Computed values

Q: What does derived from AMSET without the carriers' screening of phonons (r2SCAN's bands fitted to HSE06's, with spin-orbit coupling), and from the phonons' Boltzmann equation (r2SCAN+rVV10) give for BaY2Te4 [#62]?
A: The peak n-type ZT at 900 K with the lattice thermal conductivity scaled from 300 K is 0.448.

Task: estimate the derived from AMSET without the carriers' screening of phonons (r2SCAN's bands fitted to HSE06's, with spin-orbit coupling), and from the phonons' Boltzmann equation (r2SCAN) result for InAlO3 [P63/mmc].
Answer: peak n-type ZT at 900 K with the lattice thermal conductivity scaled from 300 K 0.0259

Task: estimate the derived from AMSET without the carriers' screening of phonons (r2SCAN's bands fitted to HSE06's, with spin-orbit coupling), and from the phonons' Boltzmann equation (r2SCAN+rVV10) result for ordered Mg0.5Zn0.5Se [#115].
Answer: peak n-type ZT at 900 K with the lattice thermal conductivity scaled from 300 K 0.093

Q: What does derived from AMSET without the carriers' screening of phonons (r2SCAN's bands fitted to HSE06's, with spin-orbit coupling), and from the phonons' Boltzmann equation (r2SCAN) give for InAl2P3 [#9]?
A: The peak n-type ZT at 900 K with the lattice thermal conductivity scaled from 300 K is 0.296.

Q: What does derived from AMSET without the carriers' screening of phonons (r2SCAN's bands fitted to HSE06's, with spin-orbit coupling), and from the phonons' Boltzmann equation (r2SCAN) give for La6WO12 [R-3]?
A: The peak n-type ZT at 900 K with the lattice thermal conductivity scaled from 300 K is 0.0134.

Q: What does derived from AMSET without the carriers' screening of phonons (r2SCAN's bands fitted to HSE06's, with spin-orbit coupling), and from the phonons' Boltzmann equation (r2SCAN) give for Ba2ZnSi2O7 [#15]?
A: The peak n-type ZT at 900 K with the lattice thermal conductivity scaled from 300 K is 0.118.

Q: What does derived from AMSET without the carriers' screening of phonons (r2SCAN's bands fitted to HSE06's, with spin-orbit coupling), and from the phonons' Boltzmann equation (r2SCAN+rVV10) give for CdInAlTe4 [#82]?
A: The peak n-type ZT at 900 K with the lattice thermal conductivity scaled from 300 K is 0.96.

Task: estimate the derived from AMSET without the carriers' screening of phonons (r2SCAN's bands fitted to HSE06's, with spin-orbit coupling), and from the phonons' Boltzmann equation (r2SCAN+rVV10) result for MgBeSe2 [#122].
Answer: peak n-type ZT at 900 K with the lattice thermal conductivity scaled from 300 K 0.129

Q: What does derived from AMSET without the carriers' screening of phonons (r2SCAN's bands fitted to HSE06's, with spin-orbit coupling), and from the phonons' Boltzmann equation (r2SCAN) give for Y4Ga4O11 [#1]?
A: The peak n-type ZT at 900 K with the lattice thermal conductivity scaled from 300 K is 0.1616.

Q: What does derived from AMSET without the carriers' screening of phonons (r2SCAN's bands fitted to HSE06's, with spin-orbit coupling), and from the phonons' Boltzmann equation (r2SCAN) give for In2Ge2O7 [Fd-3m]?
A: The peak n-type ZT at 900 K with the lattice thermal conductivity scaled from 300 K is 0.138.

Task: estimate the derived from AMSET without the carriers' screening of phonons (r2SCAN's bands fitted to HSE06's, with spin-orbit coupling), and from the phonons' Boltzmann equation (r2SCAN) result for Ba3Hf2O7 [#139].
Answer: peak n-type ZT at 900 K with the lattice thermal conductivity scaled from 300 K 0.296

Q: What does derived from AMSET without the carriers' screening of phonons (r2SCAN's bands fitted to HSE06's, with spin-orbit coupling), and from the phonons' Boltzmann equation (r2SCAN) give for Mg2CdZn2Se5 [#5] (temperature: 300)?
A: The peak n-type ZT at 900 K with the lattice thermal conductivity scaled from 300 K is 0.174.

Q: What does derived from AMSET without the carriers' screening of phonons (r2SCAN's bands fitted to HSE06's, with spin-orbit coupling), and from the phonons' Boltzmann equation (r2SCAN) give for La4In4O11 [#1]?
A: The peak n-type ZT at 900 K with the lattice thermal conductivity scaled from 300 K is 0.217.

Task: estimate the derived from AMSET without the carriers' screening of phonons (r2SCAN's bands fitted to HSE06's, with spin-orbit coupling), and from the phonons' Boltzmann equation (r2SCAN) result for TlLaF4 [#62] (temperature: 300).
Answer: peak n-type ZT at 900 K with the lattice thermal conductivity scaled from 300 K 0.367

Task: estimate the derived from AMSET without the carriers' screening of phonons (r2SCAN's bands fitted to HSE06's, with spin-orbit coupling), and from the phonons' Boltzmann equation (r2SCAN+rVV10) result for ZrSnSe4 [#164] (temperature: 300).
Answer: peak n-type ZT at 900 K with the lattice thermal conductivity scaled from 300 K 0.437